Simulation summary

formula  symmetry  system  method  remark  result
one molybdenum atom adsorbed on a 1T-phase SnS2 monolayer  -  unreacted with the surface  r2SCAN+rVV10  this method missed its lab check  energy gain on adsorption of an isolated atom, E(slab) + E(free atom) − E(adatom/slab) 3.77 eV
Ni_4 adsorbed on NH-for-N substituted TiN(111) (the next N layer fully replaced by NH)  -  lowest heaped or upright form  r2SCAN+rVV10  an idealized termination  shortest intracluster Ni–Ni distance 2.39 Å; closest contact with a surface N atom 1.92 Å; net Bader charge of the cluster 0.99 e; μ_spin(cluster), Hirshfeld 3.0 Bohr magnetons; binding energy of the cluster to the surface, relative to the free cluster in the same frozen geometry (positive if bound) 5.34 eV
(-111) face of β-ZrF4  -  ligand transfer F* + Si(CH3)4 → CH3* + SiF(CH3)3, which hands CH3 to a top Zr atom (originally bonded to 6 F), 1.80 nm² cell  rev-vdW-DF2//r2SCAN+rVV10  r2SCAN+rVV10 missed its lab check on barriers  forward activation barrier starting from the adsorbed reactant 1.89 eV; E_TS − E_separated reactants 1.50 eV; E_TS − E_products(ads) 1.33 eV; overall activation barrier including product desorption (maximum energy increase from any state to a subsequent one) 1.89 eV
Si segregating to the (21-31) twin boundary of hexagonal close-packed Ru  -  one solute atom per 0.93 nm²  DFT-r2SCAN  this method missed its lab check  lowest segregation energy, referenced to a substitutional site in bulk Ru (negative values favour segregation) -1.13 eV
Al,Ce-codoped polar orthorhombic (Pca2_1) Hf0.5Zr0.5O2 with Al on 12.5% and Ce on 6.25% of the cation sites and compensating vacancies on 3.12% of the O sites  -  stress-free, one quasi-random Hf13Zr13Al4Ce2O62 cell  r2SCAN+rVV10  -  mass per unit volume 7.624 g/cm³; effective polar-mode frequency 276 cm⁻¹
the aqueous cleavage of the B-O bond of B(OH)2-OSi(OH)3 (a cluster model of borosilicate glass) by HO2⁻ (keeping its O-O bond)  -  3 further explicit waters, etchant at 1 mol/L, associative path  PBE0-D3(BJ)/SMD//B3LYP-D4  this method missed its lab check  free energy of the pre-reaction complex with respect to the isolated reactants at 25 °C -20.2 kJ mol⁻¹; relative Gibbs energy of TS1 (B-O formation, 25 °C, separated reactants taken as zero) 6.6 kJ mol⁻¹; free energy of the adduct intermediate relative to the isolated reactants at 25 °C -34.9 kJ mol⁻¹; ΔG‡(TS2) with respect to the separated reactants for B–O bond scission at 25 °C 14.7 kJ mol⁻¹; free energy of the product complex with respect to the isolated reactants at 25 °C -7.7 kJ mol⁻¹
gas-phase dissociation Si(OMe)2(OEt)⁻ → Si(OMe)(OEt) + OCH3⁻  -  -  ωB97M-V//ωB97X-D3(BJ)  not checked against measurements  reaction energy for dissociation at 0 K 2.70 eV
adsorbed H2O2 on the hydroxylated (-111) surface of monoclinic ZrO2, with 4.5 bridging OH groups per nm²  -  coverage 0.75 per nm², reacted: split into O2H (on Zr) and H (on O), 1 O-H bond opened  HSE06-D3//r2SCAN+rVV10  not checked against measurements; other products may be lower  reactive adsorption energy E_ads vs. gas-phase adsorbate (more negative = stronger binding) -1.47 eV
NiCl2 surface with (10-14) orientation  -  top Ni atom (originally bonded to 5 Cl) carrying 2 Br (the surface has 2 Cl fewer), 1.44 nm² cell  r2SCAN+rVV10  -  Bader partial charge on the nickel atom 1.04 e; combined Bader charge of the ligands -0.96 e; distance the Ni atom is displaced outwards 0.04 Å; d_min(Ni–surface) 2.32 Å; residual coordination number of the Ni atom to the surface 3
a-SiBCN (8 at.% H, Si28B24N54C8H10 supercell)  -  reaction B-N + H2 → B-H + H-N of one molecule with one B-N bond, at one 1.46 Å bond picked for a low transition state, with the attacked B bonded to 1 N and 2 C, and the leaving N to 1 B and 2 Si at angles of 98° and 130° to the bond  PBE0-D3(BJ) on r2SCAN+rVV10 geometries  the glass is a bond-switching model; this glass's gap and easiest reactions may be those of defects; the attacked bond doesn't fully break  calculated E_g(Γ) at the transition state 3.76 eV; calculated E_g (supercell, Γ, product state) 3.66 eV
the gas-phase ion-pair formation e⁻ + Mo(CO)2(PF3) → Mo(CO)(PF3)⁻ + CO⁺ + e⁻  -  -  PBE0-D3(BJ)//ωB97X-D3(BJ)  not checked against measurements  thermochemical threshold at 0 K 15.27 eV
breaking of the Ge-O bond in a cluster model of GeO2, Ge(OH)3-OGe(OH)3, on reaction with HF2⁻ in the aqueous phase  -  3 further explicit waters, etchant at 1 mol/L, associative path  ωB97M-V/SMD//B3LYP-D4  this method missed its lab check  free energy of the product complex with respect to the isolated reactants at 25 °C 9.0 kJ mol⁻¹
bare platinum(111) versus amorphous HfO2, OH coverage 6.7 nm⁻²  -  initial uptake of MoO2Cl2 after the inhibitor 3-hexyne (100 Pa; a layer with a one-molecule gap in each cell wherever it stays), precursor at 10 Pa  transition-state theory on optB88-vdW//r2SCAN+rVV10 (no better than guessing on published processes)  r2SCAN+rVV10 missed its lab check on sticking probabilities; first steps on ideal surfaces, not a film's selectivity; one patch of a glass that a learned potential made; the limits are for a further step that takes 1 s or no time; this approach missed its lab check on selectivity; uptake on Pt(111) is rough  minimum log10 ratio of the uptake rate on Pt(111) to that on HfO2 at 250 °C -6.4; minimum log10 ratio of the uptake rate on Pt(111) to that on HfO2 at 400 °C -8.8; minimum log10 ratio of the uptake rate on Pt(111) to that on HfO2 at 550 °C -10.2; upper estimate of log10 of the uptake rate on Pt(111) relative to HfO2 at 250 °C 0.0; upper estimate of log10 of the uptake rate on Pt(111) relative to HfO2 at 400 °C 0.0; upper estimate of log10 of the uptake rate on Pt(111) relative to HfO2 at 550 °C 0.0
bare Mo(110) versus hydroxylated monoclinic ZrO2(-111), with 4.5 bridging OH per nm²  -  initial uptake of MoCl5 after the inhibitor pyridine (100 Pa; a layer with a one-molecule gap in each cell wherever it stays), precursor at 10 Pa  transition-state theory on optB88-vdW//r2SCAN+rVV10 (no better than guessing on published processes)  r2SCAN+rVV10 missed its lab check on sticking probabilities; first steps on ideal surfaces, not a film's selectivity; the limits are for a further step that takes 1 s or no time; this approach missed its lab check on selectivity; uptake on Mo(110) may be too high; uptake on ZrO2 may be too high  minimum log10 ratio of the uptake rate on Mo(110) to that on ZrO2 at 550 °C -2.6; upper estimate of log10 of the uptake rate on Mo(110) relative to ZrO2 at 550 °C 0.0
Rh  Fm-3m  free-standing 0.43 nm diameter [100] nanowire, 4 atoms per repeat  DFT-r2SCAN  magnetic here, unlike the bulk, perhaps spuriously  mean bond-length relaxation (d_relaxed − d_ideal)/d_ideal from the ideal cut -3.4 %; largest center-to-center distance between atoms across the nanowire 2.5 Å
the reaction SiBr2Cl* → SiBr2* + Cl* on Si-terminated C49-TiSi2(021) (axes a < c < b)  -  -  harmonic transition-state theory on rev-vdW-DF2  this method missed its lab check on barriers; the saddle has no imaginary mode on a rigid slab; the barrier may be too low, as DFT didn't follow the whole path  log10 of the forward rate coefficient in s⁻¹ at 200 °C 9.1; log10 of the forward rate coefficient in s⁻¹ at 300 °C 9.7; log10 of the forward rate coefficient in s⁻¹ at 400 °C 10.1; log10(k_rev/s⁻¹) at 300 °C, per site at unit coverages 4.1